Nb2ZrC3 (space group P-3m1, #164)
functional: r2SCAN meta-GGA
magnetization M: 0.00 μ_B/atom

Cr2BiAgO8 (space group I-4, #82)
functional: HSE06+D3
magnetization M: 0.00 μ_B/atom

V5Ge2B (space group I4/mcm, #140)
functional: r2SCAN meta-GGA
magnetization M: 0.00 μ_B/atom

Ag3Te2 (space group C2/m)
functional: HSE06 hybrid DFT
magnetization M: 0.00 μ_B/atom

Ta2S9 (space group P-1)
functional: r²SCAN+rVV10
magnetization M: 0.00 μ_B/atom

Al9CrO18B2 (space group P1, #1)
functional: r²SCAN+U
remark: the magnetic order is undecided
magnetization M: 0.10 μ_B/atom

Zr5Al4 (space group P63/mcm)
functional: r²SCAN+rVV10
magnetization M: 0.00 μ_B/atom

antiperovskite CuCo3N
functional: r2SCAN meta-GGA
magnetization M: 0.98 μ_B/atom

RbAu3Cd5 (space group Cmcm)
functional: r2SCAN meta-GGA
magnetization M: 0.00 μ_B/atom

Ni2N (space group P4/mmm)
functional: r2SCAN meta-GGA
magnetization M: 0.00 μ_B/atom

CsGeTaS5 (space group P-1, #2)
functional: r²SCAN+rVV10
magnetization M: 0.00 μ_B/atom

TiSn2O4 (space group P42/mbc)
functional: r²SCANh
magnetization M: 0.00 μ_B/atom